Simulation summary

Co-doped Ir Σ5 (210)[001] symmetric tilt grain boundary (fcc), 1 solute atom per 0.83 nm² by RPBE (remark: the same calculation in r2SCAN missed its lab check) => minimum segregation energy over all sites, relative to a substitutional site in bulk Ir (negative if bound) -0.16 eV
Si at the coincidence interface of Ir(111) with Ti-terminated TiN(111), one solute atom per 1.02 nm², matched at 16:13 surface cells, rotated by 13.9°, TiN strained by 0.8% and 0.8% by DFT (PBEsol) (remark: not checked against measurements; an idealized interface, with no sites tried inside the TiN) => minimum segregation energy over all sites, relative to a substitutional site in bulk Ir (negative if bound) -0.08 eV